| formula | theory | remark | film's static dielectric constant along the surface normal |
|---|---|---|---|
| rhombohedral LaAlO3 (10-14) (distorted by relaxation)/Al (110) interface | r²SCAN+rVV10 | this method missed its lab check | 25.4 |